1. Y2PtAuAl4 in Amm2: r²SCAN elastic stiffness constant C$_{11}$ 160 GPa, elastic stiffness constant C$_{12}$ 99.3 GPa, elastic stiffness constant C$_{13}$ 39.6 GPa, elastic stiffness constant C$_{22}$ 209 GPa, elastic stiffness constant C$_{23}$ 69.5 GPa, elastic stiffness constant C$_{33}$ 185 GPa
2. triclinic C$_{12}$H$_8$Cl$_2$N$_2$O$_5$ in P$\bar{1}$, triclinic: r2SCAN+rVV10 density of states effective mass for electrons 18 m_0, effective density of states at the conduction band edge at 300 K 1.9e+21 cm^-3, gap to the next-higher conduction band 0.16 eV, effective mass of a hole (m*$_h$) 3.7 m_0, valence band DOS mass 6.1 m_0, valence band effective density of states N$_v$ at 300 K 3.8e+20 cm^-3
3. Y2Pt6Ga in C2/m: r²SCAN 450 nm reflectance 54 %, 550 nm reflectance 57 %, 633 nm reflectance 59 %, 650 nm reflectance 59 %
4. monoclinic Rh$_2$Al$_8$Ge in C2/m, monoclinic: r²SCAN small-sphere absorption in water over the 400–700 nm range 8.4 μm²/μm³, small-sphere absorption in water over the 700–1350 nm range 3.7 μm²/μm³